- clean Si(001)-2×1, strained by −1.5% in its plane, neutral C atom on Si's site, slab area 2.29 nm² per cell: r2SCAN+rVV10 mean length of the C atom's bonds to the host (in the sixth atomic layer) 1.99 Å, mean length of the C atom's bonds to the host (in the ninth atomic layer) 2.00 Å